[r²SCAN+rVV10] Si(100)-(2×1), with one F on each dimer atom, etch step (*Si)2(*SiF)Si• + HCl(g) → (*Si)2(*SiF)SiCl + H(g) (the dangling bond taking Cl from HCl), 1.18 nm² cell (remark: not checked against measurements): adsorption energy before reaction (negative if bound) = -0.30 eV, reaction energy (from the separated reactants to the separated products) = 0.40 eV, reaction energy (from the separated reactants to the adsorbed products, before desorption) = 0.37 eV, desorption energy of the gaseous product = 0.03 eV
[ωB97M-V//r²SCAN+rVV10 with a CCSD(T) cluster correction] amorphous SiO2 with 4.1 OH per nm², etch step (*O)SiF3 + HF(g) → *OH + SiF4(g) (HF breaking the last Si-O back bond, with a neighbouring group of the surface as the proton's relay; once the site has reacted with 1 HF), at a site where one Si atom starts bonded to F at 1.56, F at 1.57, F at 1.57, O at 1.59 Å, 1.45 nm² cell (remark: not checked against measurements; one patch of a glass that a learned potential made; one site of one small amorphous model; the surface is metastable, as it has a lower form): adsorption energy before reaction (negative if bound) = -0.66 eV, reaction energy (from the separated reactants to the separated products) = 0.03 eV, reaction energy (from the separated reactants to the adsorbed products, before desorption) = -0.29 eV
[r²SCAN+rVV10] Si0.5Ge0.5(100) fully covered by OH–Si–Ge–H dimers, with the adsorbates on alternating sides of the row, etch step (*Ge)(*GeH)(*Si)Si(OH) + HBr(g) → (*Ge)(*GeH)SiBr(OH) + *SiH (HBr breaking the Si-Si back bond), central Si, starting bonds to O/Si/Ge/Ge = 1.66/2.36/2.40/2.47 Å, dissociation of the 2.36 Å bond, 1.22 nm² per cell (remark: not checked against measurements; one random arrangement of the alloy): adsorption energy before reaction (negative if bound) = -0.46 eV
[RPBE//r²SCAN+rVV10] clean (001)-oriented slab of monoclinic HfO2, etch step *Hf + *OH + HF(g) → *Hf-F + H2O(g) (HF turning OH into H2O; once the site has reacted with 1 HF), surface area of 1.06 nm² per cell (remark: not checked against measurements; the surface is metastable, as it has a lower form): adsorption energy before reaction (negative if bound) = -0.21 eV, reaction energy (from the separated reactants to the separated products) = 0.80 eV, reaction energy (from the separated reactants to the separated products, at the best site found) = -0.24 eV, reaction energy (from the separated reactants to the adsorbed products, before desorption) = -0.25 eV
[rev-vdW-DF2//r²SCAN+rVV10] otherwise clean AlN(11-20) surface, reaction NH3(g) + H* → NH2* + H2(g) (exchange with a surface group; the molecule's H atom bonds to the surface group's H atom, and the rest of the molecule stays on the surface) at a surface Al atom, A = 1.07 nm² per surface cell (remark: not checked against measurements): adsorption energy before reaction (negative if bound) = -2.01 eV, reaction energy (from the separated reactants to the separated products) = -0.78 eV, reaction energy (from the separated reactants to the adsorbed products, before desorption) = -0.96 eV, desorption energy of the gaseous product = 0.18 eV
[RPBE//r²SCAN+rVV10] β-Si3N4(0001) with 6.0 NH2 and 6.0 NH per nm², reaction N-H* + Si(nPr)Cl3 → N-Si(nPr)Cl2* + HCl (first ligand exchange), 1.50 nm² cell (remark: not checked against measurements): adsorption energy before reaction (negative if bound) = 0.25 eV, reaction energy (from the separated reactants to the separated products, at the best site found) = 0.72 eV
[rev-vdW-DF2//r²SCAN+rVV10] otherwise hydrogen-terminated 4H-SiC(0001) surface with steps one bilayer high, reaction Al(CH3)3(g) → Al(CH3)2* + CH3* (dissociative adsorption) at two neighbouring atoms of a step's edge (bare C and bare C), A = 2.62 nm² per surface cell (remark: not checked against measurements): adsorption energy before reaction (negative if bound) = -0.46 eV, reaction energy (from the separated reactants to the product) = -3.30 eV
[HSE06-D3(BJ)//r²SCAN+rVV10 with a ωB97M-V cluster correction] hydrogen-covered Si0.75Ge0.25 (001) surface with 2×1 periodicity, apart from the reaction site, with in-plane lattice constrained to silicon (ε = −1.0%), reaction SiHCl3(g) → SiHCl2* + Cl* (dissociative adsorption) at the two atoms of one dimer (bare Ge and bare Ge), A = 2.36 nm² per surface cell (remark: not checked against measurements; one random arrangement of the alloy): adsorption energy before reaction (negative if bound) = -0.54 eV, reaction energy (from the separated reactants to the product) = -1.83 eV
[r²SCAN+rVV10] fluorinated alpha-Al2O3(0001), 15.3 F/nm², ligand transfer F* + SiHCl(CH3)2 → H* + SiFCl(CH3)2, which hands H to a top Al atom (originally bonded to 3 O and 3 F), surface area of 1.37 nm² per cell (remark: not checked against measurements): adsorption energy before reaction (negative if bound) = -0.29 eV, reaction energy (from the separated reactants to the separated products) = 0.74 eV, reaction energy (from the separated reactants to the adsorbed products, before desorption) = 0.39 eV, desorption energy of the gaseous product = 0.35 eV
[HSE06-D3(BJ)//r²SCAN+rVV10] InF3(01-12) surface, ligand transfer F* + HCl → Cl* + HF, which hands Cl to a top In atom (originally bonded to 6 F), surface area of 1.17 nm² per cell (remark: not checked against measurements): adsorption energy before reaction (negative if bound) = -0.29 eV, reaction energy (from the separated reactants to the separated products) = -0.44 eV, reaction energy (from the separated reactants to the adsorbed products, before desorption) = -1.05 eV, desorption energy of the gaseous product = 0.61 eV
[ωB97M-V//r²SCAN+rVV10] Ge(100)-(2×1), with one H on each dimer atom, reaction Ge-H* + HfCl4 → Ge-HfCl3* + HCl (ligand exchange on a hydrogen-ended surface), 1.28 nm² cell (remark: not checked against measurements): adsorption energy before reaction (negative if bound) = -0.67 eV, reaction energy (from the separated reactants to the separated products) = 1.12 eV, reaction energy (from the separated reactants to the adsorbed products, before desorption) = 0.72 eV, desorption energy of the gaseous product = 0.40 eV
[r²SCAN+rVV10] bare (010) face of alpha-phase MoO3, etch step ClF3(g) → ClF2 (on 1 O) + F (on 1 Mo) (ClF3 breaking its Cl-F bond), surface area of 1.29 nm² per cell (remark: not checked against measurements; the slab may be too thin): adsorption energy before reaction (negative if bound) = -0.40 eV, reaction energy (from the separated reactants to the product) = 0.03 eV